First-principles data

Within r2SCAN meta-GGA, a neutral Ga monovacancy (next to 4 As) in InGa2N2As (No. 156) (48-atom host supercell) is found to have a mean radial displacement of the defect's first coordination shell (positive outward) of -0.316 angstrom and a maximum host-atom displacement of 0.377 angstrom.

Within SCAN+rVV10, Ni4InSn6 (I-42m) (remark: doubtful: it includes the strain energy of another functional's geometry) is found to have a formation energy of -0.08 eV/atom.

Within DFT-LDA, a Zn substitutional on Ni (12-fold site) in Ni7As2Te (No. 139) (14.3% Zn-doped) is found to have an electronic density of states near the Fermi level (within about 0.4 eV) of 0.726 states/eV per atom.

La4Ge2As (No. 122) was studied in HSE06 hybrid DFT, where its electronic density of states near the Fermi level (within about 0.4 eV) equals 0.633 states/eV per atom.